Computed values

compound; symmetry; system; theory; remark; result
In₂SeS; P6₃mc; V_In× (site 2 of 4), 48-atom cell; LDA; doubtful; "net spin magnetic moment per cell 0.324 μ_B; maximum atom-resolved spin moment 0.036 μ_B"
RhPdNiAl; F4̄3m; Zn_Ni, 1 in 8; AM05; doubtful; net spin magnetic moment per cell 5.195 μ_B
NbVO₅; Pnma; P_O (site 4 of 4), 1 in 20; TASK; -; "net spin magnetic moment per cell 1 μ_B; maximum atom-resolved spin moment 0.399 μ_B"
FeCo₇Ni₂; P3m1; Zn_Co (site 3 of 7), 14.3% Zn; PBEsol; doubtful; net spin magnetic moment per cell 13.22 μ_B
LaInF₆; Fm3̄m; O_F, 1 in 24; PBEsol; -; "net spin magnetic moment per cell 1 μ_B; maximum atom-resolved spin moment 0.857 μ_B"
Rb₂CoNi₂S₄; Fmmm; V_Co×, 36-atom cell; r2SCAN+rVV10; -; "net spin magnetic moment per cell 5 μ_B; maximum atom-resolved spin moment 1.472 μ_B"
AgBC₄N₄; P4̄3m; Y_Ag, 1 in 4; optB88-vdW; -; "net spin magnetic moment per cell 1.999 μ_B; maximum atom-resolved spin moment 0.524 μ_B"
Na₅HCl₄; I4/mmm; Fᵢ×, 30-atom cell; PBEsol+D3(BJ); doubtful; "net spin magnetic moment per cell 0.180 μ_B; maximum atom-resolved spin moment 0.059 μ_B"